Formula  Space group  Case  Method  Result
TiNbNi$_{2}$Zn$_{2}$  No. 164  +2% [1-100] uniaxial strain, lateral dimensions fixed  r2SCAN  N(E) within ~0.2 eV of E$_{F}$ 0.438 states/eV per atom; strain energy 4.665 meV atom⁻¹; tension-positive uniaxial stress 5.465 GPa
ZnHg$_{3}$S$_{4}$  No. 160  -  BEEF-vdW  Hill-averaged shear modulus G$_{H}$ 15.31 GPa; Hill-averaged Young's modulus 41.57 GPa; elastic modulus C$_{11}$ 69.93 GPa; elastic modulus C$_{12}$ 35.80 GPa; elastic modulus C$_{13}$ 34.75 GPa; elastic modulus C$_{33}$ 88.47 GPa
NbMo$_{5}$PtAg  No. 25  -  AM05  N(E) within ~0.2 eV of E$_{F}$ 1.089 states/eV per atom
CsNaCdSnS$_{4}$  No. 82  -  r2SCAN  ΔH$_{f}$ -1.0 eV/atom
VPb$_{2}$I$_{6}$  No. 12  in the unit cell of VSn$_{2}$I$_{6}$  rVV10  total magnetic moment per atom 0.3 Bohr magnetons per atom
La5Si  Cmmm  -  HSE06  N(E) within ~0.2 eV of E$_{F}$ 0.986 states/eV per atom
Ba$_{2}$Au$_{4}$ZnGaIn$_{2}$  No. 21  +2% (001) biaxial strain  PBEsol  strain energy 2.341 meV atom⁻¹; average in-plane stress (tensile positive) 0.957 GPa
K4GaBr5  I4  -  PET-OMat-S (machine-learned potential)  atomic volume 37 Å3/atom